First-principles data

When SnSc2Te4 (R-3m) is calculated with r²SCAN, the formation energy from the elements is -1.0 eV atom⁻¹.
We ran r²SCAN on MnFe2Ga3 (Cmmm) (no spin) and found that its formation energy from the elements is 0.3 eV atom⁻¹.
When Ti3ScN (Pmn2_1) is calculated with r²SCAN, the formation energy from the elements is -0.8 eV atom⁻¹.
We ran r²SCAN on TlMgLa (P-62m) and found that its formation energy from the elements is -0.5 eV atom⁻¹.